Computed values

DFT-PBEsol predicts that the band of the bend of OH bonded to Si (the higher in wavenumber of 2 such; one mode per cell) at the reacting site after the step O-H* + SiH3(NiPr2) → O-SiH3* + HNiPr2 on (101) surface of α-cristobalite SiO$_{2}$ with 4.9 Q³ silanols/nm² (slab model with a cell area of 1.6 nm²) (remark: not checked against measurements; the product may have lower forms; less sure, as it couples to atoms that were held) has an integrated IR absorption intensity per cell, polarised along the surface normal of 14 km/mol.